Computed values

r²SCAN+rVV10 gives a vacancy of B beside a vacancy of N in free-standing monolayer h-BN (remark: not checked against measurements) a formation energy when neutral (from α-B and N2 gas) of 11.82 eV, a formation energy when neutral (B-rich) of 9.13 eV and a formation energy when neutral (N-rich) of 9.13 eV. r²SCAN+rVV10 predicts that free-standing 2H-MoSe2 monolayer containing Re_Mo beside V_Se (remark: not checked against measurements) has a formation energy when neutral (from hcp Re, bcc Mo and solid Se) of 4.00 eV. HSE06 gives Ti on S's site in free-standing monolayer 1T-SnS2 (remark: the same atoms are lower as another defect; not checked against measurements) a formation energy when neutral (from hcp Ti and α-S) of 1.59 eV. rev-vdW-DF2 predicts that Au on Se's site in free-standing monolayer InSe (remark: not checked against measurements) has a formation energy when neutral (from fcc Au and solid Se) of 2.51 eV. rev-vdW-DF2 predicts that free-standing 2H-MoTe2 monolayer containing Hf_Mo beside V_Te (remark: not checked against measurements) has a formation energy when neutral (from hcp Hf, bcc Mo and solid Te) of 1.67 eV. r²SCAN+rVV10 gives S-substitutional F in freestanding ML 1T-PtS2 (remark: not checked against measurements) a formation energy when neutral (from F2 gas and α-S) of -0.80 eV. r²SCAN+rVV10 predicts that Hf on Zr's site in free-standing monolayer 1T-ZrSe2 (remark: a lower bound, as the guest's own compounds aren't counted; not checked against measurements) has a formation energy when neutral (Zr-rich, with Hf from hcp Hf) of 0.09 eV and a formation energy when neutral (Se-rich, with Hf from hcp Hf) of -4.40 eV. rev-vdW-DF2 predicts that an adatom of Ag on free-standing monolayer 2H-WS2 (remark: not checked against measurements) has a formation energy when neutral (from fcc Ag) of 2.18 eV. HSE06 predicts that Ga on Se's site in free-standing monolayer 2H-WSe2 (remark: not checked against measurements) has a formation energy when neutral (from solid Ga and solid Se) of 3.54 eV. HSE06 gives Cl on S's site beside a vacancy of S across the layer in free-standing monolayer 2H-MoS2 (remark: a lower bound, as the guest's own compounds aren't counted; not checked against measurements) a formation energy when neutral (Mo-rich, with Cl from Cl2 gas) of 0.64 eV and a formation energy when neutral (S-rich, with Cl from Cl2 gas) of 3.57 eV. r²SCAN+rVV10 gives fluorine ad-atom on a free-standing SnO sheet one layer thick (remark: not checked against measurements) a formation energy when neutral (from F2 gas) of -2.34 eV. HSE06 gives O on S's site in free-standing monolayer 1T-ZrS2 (remark: not checked against measurements) a formation energy when neutral (from O2 gas and α-S) of -2.28 eV. HSE06 predicts that Si-for-P substitution in suspended monolayer black phosphorus (remark: not checked against measurements) has a formation energy when neutral (from diamond-structure Si and black P) of 0.96 eV and a formation energy when neutral (with P from the monolayer itself and the rest from the elements) of 0.96 eV. r²SCAN+rVV10 gives Sb_Ga point defect in suspended monolayer GaSe (remark: not checked against measurements) a formation energy when neutral (from solid Sb and solid Ga) of 2.56 eV. HSE06 predicts that Nb on Zr's site in free-standing monolayer ZrNCl (β) (remark: depends on the cell's size; not checked against measurements) has a formation energy when neutral (from bcc Nb and hcp Zr) of 2.69 eV. r²SCAN+rVV10 gives Se site substituted by O2 in free-standing 2D 1T-PtSe2 (remark: depends on the cell's size; not checked against measurements) a formation energy when neutral (from O2 gas and solid Se) of -0.38 eV. HSE06 predicts that P at the S site of monolayer SnS in its puckered, phosphorene-type phase (free-standing) (remark: not checked against measurements) has a formation energy when neutral (from black P and α-S) of 2.00 eV. HSE06 gives Ta on Mo's site in free-standing monolayer MoSSe (Janus 2H) (remark: not checked against measurements) a formation energy when neutral (from bcc Ta and bcc Mo) of -0.36 eV. HSE06 gives W replacing one S atom in an isolated Janus WSSe monolayer of 2H type (remark: not checked against measurements) a formation energy when neutral (from bcc W and α-S) of 6.89 eV. r²SCAN+rVV10 gives the hydrogen adatom defect on an unsupported β-phase antimonene monolayer (remark: not checked against measurements) a formation energy when neutral (from H2 gas) of 1.08 eV. r²SCAN+rVV10 predicts that S-substitutional N in freestanding ML 1T-HfS2 (remark: depends on the cell's size; not checked against measurements) has a formation energy when neutral (from N2 gas and α-S) of 1.65 eV. HSE06 gives Sn-substitutional Bi in freestanding ML 1T-SnSe2 (remark: not checked against measurements) a formation energy when neutral (from solid Bi and α-Sn) of 1.16 eV. r²SCAN+rVV10 gives Se_S point defect in suspended monolayer GaS (remark: not checked against measurements) a formation energy when neutral (from solid Se and α-S) of 0.24 eV. HSE06 predicts that Hf-substitutional Sn in freestanding ML 1T-HfSe2 (remark: a lower bound, as the guest's own compounds aren't counted; not checked against measurements) has a formation energy when neutral (Hf-rich, with Sn from α-Sn) of 3.88 eV and a formation energy when neutral (Se-rich, with Sn from α-Sn) of -0.77 eV.